DFT results

N12 gives the (010) surface plane of CdHg2Te3 (space group Cc) (6.9 Å slab) an ionisation energy of 4.71 eV.
TM gives Pt_Nb (q = 0) in Nb2Pt9Au (space group P4/mmm) (24-atom supercell, referenced to the pure elements) (remark: doubtful: it includes the strain energy of another functional's geometry) a defect formation enthalpy ΔHf of 3.15 eV.
LDA gives a thin film exposing the (100) face of Sr2NiO3Cl (ca. 8 Å thick, outermost nickel exchanged for cobalt) a total magnetic moment per atom of 0.34 μB/atom.
r2SCAN+rVV10 predicts that the (101) surface of NiCu4 (space group I4/mmm) (7.4 Å film) (remark: doubtful: it includes the strain energy of another functional's geometry) has a surface energy per unit area of 2.34 J m⁻².
WC predicts that Sr2TiSnO6 (space group Fm-3m) has a V/N of 12.7 A^3/atom.
r²SCAN predicts that H_i (q = 0) in K2Sb2SeTe3 (space group P1) (periodic cell with 32 atoms) has a maximum displacement of a host atom from its unrelaxed position of 0.566 Å.
N12-SX gives the (110) surface of CaYIr (space group F-43m) (7.1 Å film) an E_vac − E_CBM of 2.84 eV.
vdW-DF3-opt2 gives Ga6PSb5 (space group Pm) a near-Fermi-level density of states (DOS, window half-width ≈ 0.4 eV) of 0.057 states/eV per atom.
r2SCAN+rVV10 gives WMoS2Te2 (space group P-3m1) a length of lattice vector a of 3.335 Å and a unit-cell parameter c of 26.86 Å.
HSE03 predicts that Al_Zn in Ba2ZnNAs (space group P2_1/m) (1 out of 8) has a computed largest energy gap near the Fermi level of 0.938 eV and a maximum local spin moment of 0.017 μ_B.
PBEsol predicts that a neutral In-on-Al antisite in InGaAlN3 (space group P63mc) (48-atom cell, from the pure elements) has a defect formation enthalpy ΔHf of 2.87 eV.
AM05 gives Sn substituting for Ga (site 3 of 3) in Ca2Zn3Ga4Si (space group C222) (1 in 12) (remark: doubtful: it includes the strain energy of another functional's geometry) a substitutional energy of 0.71 eV.
mTASK predicts that Sc2AlN3 (space group I4/mmm) has an electron effective mass of 0.28 m₀.
PBEsol gives a thin film exposing the (100) face of CaZn2Al2 (thickness t ≈ 8 Å) (remark: doubtful) a near-Fermi-level density of states (DOS, window half-width ≈ 0.2 eV) of 0.455 states/eV per atom.
BEEF-vdW predicts that Hg_In in fluorite-type AuIn2 (1 out of 16) has a near-Fermi-level density of states (DOS, window half-width ≈ 0.4 eV) of 0.384 states/eV per atom.
PBEsol predicts that Hf_Rh (q = 0) in MgHfRh4Zn2 (space group P4/mmm) (periodic cell with 32 atoms) has an average outward displacement of the defect's nearest neighbors of 0.139 Å and a maximum displacement of a host atom from its unrelaxed position of 0.216 Å.
r²SCAN gives LaRhP (space group P6_3/mmc) a length of lattice vector a of 4.114 Å, a unit-cell parameter c of 8.446 Å, a density of 7.319 g cm⁻³, an average nearest-neighbour interatomic distance of 2.643 Å and a minimum distance between any two atoms of 2.375 Å.
r²SCAN gives Zn_La (q = 0) in La2AgZn4Ge3 (space group P-4m2) (30-atom supercell, referenced to the pure elements) a defect formation enthalpy ΔHf of 3.65 eV.
r²SCAN gives Ag_Ca in CaLa2HfO6 (space group P2_1/c) (1 out of 4) a computed largest energy gap near the Fermi level of 3.284 eV and a computed highest occupied to lowest unoccupied eigenvalue gap of 0.320 eV.
r²SCAN gives Se_S (q = 0) in Y4N2S2Se (space group C2/m) (periodic cell with 27 atoms) an average outward displacement of the defect's nearest neighbors of 0.038 Å and a maximum displacement of a host atom from its unrelaxed position of 0.057 Å.
rVV10 gives a two-dimensional (2D) nanosheet of IrSnSe4 (space group C2/m) (2-layer slab) a WF of 5.80 eV.
r²SCAN predicts that Ba2SnPbRh2Ge4 (space group Amm2) has a near-Fermi-level density of states (DOS, window half-width ≈ 0.4 eV) of 0.409 states/eV per atom, a Hill shear modulus of 35.93 GPa, a Young's modulus (Voigt–Reuss–Hill average) of 93.37 GPa, a mixing enthalpy with respect to I4mm BaSnRhGe2 and I4mm BaPbRhGe2 of -0.917 meV per atom, a VRH Poisson's ratio of 0.299 and a longitudinal acoustic velocity (polycrystalline average) of 4.013 km/s.
EAM (force field) gives CoCu5Pd3 (space group Imm2) a Hill shear modulus of 36.53 GPa, a Young's modulus (Voigt–Reuss–Hill average) of 100.7 GPa, a largest normal-mode wavenumber at the simulation cell's Brillouin-zone center of 225.6 cm⁻¹, a mixing enthalpy with respect to I4/mmm CoPd8 and I4/mmm CoCu8 of -4.690 meV per atom, a VRH Poisson's ratio of 0.378 and a longitudinal acoustic velocity (polycrystalline average) of 4.327 km/s.
PBEsol gives the (001) surface plane of Ni4Cu4Zn (space group I4/mmm) (5.3 Å slab) a near-Fermi-level density of states (DOS, window half-width ≈ 0.2 eV) of 1.459 states/eV per atom.